single Sb atom adsorbed on Al(111); r2SCAN+rVV10 (remark: this method missed its lab check on barriers); activation energy for adatom hopping along the easiest direction: 0.214 eV
otherwise clean GaAs(110), reaction Cl* + H* → HCl(g) (recombinative desorption) at two bonded surface atoms (Ga-Cl and As-H), 1.35 nm² cell; r2SCAN+rVV10; ΔE_ZPE of activation: -0.10 eV; zero-point correction to ΔE_rxn, to the separated products: -0.05 eV
a-InGaZnO (In:Ga:Zn = 3:2:1), In atom (bonded to 6 O at 2.10 to 2.34 Å), quenched, defect-free, sample ID 4; HSE06 on r2SCAN geometries (remark: such values missed their lab check, which had only other elements; a learned potential made the glass); QCC C_Q for In-115: 191 MHz
amorphous GaZnO_x (Ga/Zn = 1/1), Ga atom (bonded to 4 O at 1.81 to 1.87 Å), quenched, defect-free, sample ID 6; HSE06 on r2SCAN geometries (remark: such values missed their lab check; a learned potential made the glass); gallium-71 quadrupolar coupling C_Q: 14.0 MHz
GB diffusion of F in fcc Ir, Σ9 (221)[1-10] symmetric tilt boundary; RPBE (remark: the same calculation in r2SCAN missed its lab check); E_m of the F–vacancy complex on Ir sites, ∥ [1-10]: 1.67 eV; E_m of the F–vacancy complex on Ir sites, ∥ [11-4]: 2.24 eV; E_m of interstitial F along [1-10]: 0.08 eV; E_m of interstitial F along [11-4]: 2.68 eV
amorphous GaZnO_x (Ga/Zn = 2/1), O atom (bonded to 1 Ga and 2 Zn; 2.99 Å from the defect) at interstitial H (charge +1; as a hydroxyl; nearest metals Ga at 2.3 Å, Zn at 2.4 Å, Ga at 2.5 Å, Ga at 2.5 Å and Zn at 2.6 Å); LAK on r2SCAN geometries (remark: such values missed their lab check; a learned potential made the glass); oxygen-17 quadrupolar coupling C_Q: 2.61 MHz
AlSb (F-43m) with Sn on 6.25% of the Al sites (1.1×10²¹ cm⁻³), periodic array of neutral dopants, at the undoped r2SCAN+rVV10 lattice, no spin-orbit coupling; TASK on r2SCAN geometries (remark: not checked against measurements; one dopant per cell can't show mixed charge states); number of free carriers per dopant atom in the host bands: 0.00
amorphous GaZnO_x (Ga/Zn = 1/5), O atom (bonded to 1 Ga and 3 Zn; 3.77 Å from the defect) at interstitial H (charge -1; as H on metal; nearest metals Zn at 1.5 Å, Zn at 2.0 Å, Zn at 2.7 Å, Zn at 2.8 Å and Zn at 3.0 Å); r2SCAN (remark: such values missed their lab check; a learned potential made the glass; usually not the lowest form at this charge; the sign means little, as η is near 1); oxygen-17 quadrupolar coupling C_Q: -3.27 MHz; EFG asymmetry parameter η: 1
HfF4(-111), reaction Hf* + 4 F* + 4 H2(g) → Hf vacancy + HfH4(g) + 4 HF(g) at a top Hf atom (originally bonded to 6 F), 1.78 nm² cell; rev-vdW-DF2//r2SCAN+rVV10 (remark: r2SCAN+rVV10 missed its lab check on which materials etch); ΔE_overall per atom removed: 11.76 eV
sapphire (Al2O3), complex formed by substitutional Hf on the Al site and H at an interstitial site, total spin moment of 1 μB in the -1 charge state and 0 μB in the -2 charge state, with a metastable structure in the -1 charge state; HSE06 (remark: such barriers missed their lab check, and real ones can be far lower); classical electron-capture energy barrier from the crossing of the configuration-coordinate curves, initial charge -1: 0.07 eV; electron capture barrier from Marcus theory (initial charge state -1): 0.04 eV
monoclinic HfO2 (P21/c), Lu on Hf's site next to Sc on Hf's site, in its lowest form at each charge; HSE06 (remark: the pair may not be bound; its two charges lie on unlike sites or axes; not checked against measurements); (0/−2) defect level above the top of the valence band: 0.97 eV; pressure coefficient of ε(0/-2) − E_V: -3 meV/GPa; d[E_C − ε(0/-2)]/dP: 3 meV/GPa
amorphous HfO2 between Pt(111) electrodes, Pt atom (bonded to 1 O at 2.02 Å and 9 Pt at 2.62 to 3.04 Å; bonded to the added O; 2.3 Å into the electrode from the electrode's outer plane) at interstitial O (2.9 Å into the electrode from the electrode's outer plane) in a stack; r2SCAN (remark: one small model of the interface; the stack has a lower, rebuilt form; includes a wider rearrangement of the stack); topological (Bader) charge of Pt in the ground state: 0.23 e
amorphous In-Ga oxide (In:Ga = 1:2), In atom (bonded to 6 O; 3.75 Å from the defect) at an O vacancy (charge +2; the missing O was bonded to 2 In and 1 Ga; nearest metals Ga at 2.2 Å, In at 2.5 Å, Ga at 2.5 Å, In at 2.9 Å and In at 3.5 Å); r2SCAN (remark: such values missed their lab check, which had only other elements; a learned potential made the glass); QCC C_Q for In-115: 188 MHz; EFG asymmetry parameter η: 0.28
anatase TiO2 with 4 Mg for Ti and 8 Sb for Ti in 12 formula units, lowest arrangement found, stress-free, space group Cm, the ideal anatase cell's axes a ≤ b; PBEsol (remark: the same calculation in r2SCAN+rVV10 missed its lab check; the gap is narrow, which makes responses unsure); fractional soft-mode contribution to ε_ion along a: 0.26; soft-mode dielectric strength normalised to the sum over all polar phonons (E ∥ b): 0.29; fraction of the c-axis ionic permittivity due to the soft mode: 0.30
gas-phase dissociation Cu(allyl)⁻ → Cu⁻ + allyl; ωB97M-V//ωB97X-D3(BJ) (remark: not checked against measurements); energy of dissociation at 0 K: 1.29 eV
C_i near the SiO2/4H-SiC(0001) and (000-1) interfaces (structure model 3), d = 1.9 Å into 4H-SiC, interface 1, 4H-SiC (0001) (Si face)/SiO2, q = +2: bonded to 1 C + 2 Si, q = -2: bonded to 4 Si; HSE06 (remark: one site in one model; the defect moves or rebonds away from this site; its depth differs with its charge); net spin magnetic moment in charge state -1: 1 Bohr magnetons; shortest bond length of the C atom, to Si, charge state -1: 1.854 angstrom; atomic charge of C in the intrinsic atomic orbital basis, charge state -1: -1.06 e; Hirshfeld spin moment of the C atom carrying the most spin, charge state -1: 0.47 Bohr magnetons